At the optB88-vdW//r2SCAN+rVV10 level, the reaction C3H7O* → C3H7* + O* at a full inhibitor layer of isopropanol (bound by iPrOH → C3H7O* + ½ H2; 3.4 per nm²) on bare Cu(111) (1.48 nm² cell) (remark: r2SCAN+rVV10 missed its lab check on layers' densities and losses) shows an activation barrier of 1.80 eV. According to HSE06-D3(BJ)//r2SCAN+rVV10, the reaction Si3H8 → Si2H5* + SiH3* on p(2×2) asymmetric-dimer structure of clean Ge(100) (1.28 nm² of surface per supercell) (remark: r2SCAN+rVV10 missed its lab check on barriers; a lower path may exist) has an activation barrier from the adsorbed state of 1.05 eV and a TS energy relative to separated reactants of -0.05 eV. According to r2SCAN+rVV10, the reaction Hf(NMe2)4 → C8H23HfN4* + H* (by C-H scission, with the H going to the surface's N; Hf(NMe2)4 = tetrakis(dimethylamido)hafnium) on uncovered cubic TaN(100) in a distorted form (1.54 nm² of surface per supercell) (remark: this method missed its lab check on barriers; a structure isn't fully relaxed; includes a rearrangement of the surface; the ideal slab's distortion is peculiar to this cell) has an activation barrier from the adsorbed state of 1.44 eV. At the r2SCAN+rVV10 level, the reaction Ru(EtCp)2 → C14H17Ru* + H* (by C-H scission; Ru(EtCp)2 = bis(ethylcyclopentadienyl)ruthenium) on clean NiSi(010) (Pnma setting, b the shortest axis) (1.13 nm² of surface per supercell) (remark: this method missed its lab check on barriers; a higher saddle may lie on the way; crowded by its periodic images; the adsorbed molecule has a nearly broken bond; the slab has a lower form) shows an activation barrier from the adsorbed state of 0.96 eV.